* m-HfO2, silver replacing hafnium, net magnetization 0 μB (q = -1), 1 μB (q = -2): DD-r²SCAN (remark: such values missed their lab check) emission FWHM at 0 K for electron capture in charge state -1 0.54 eV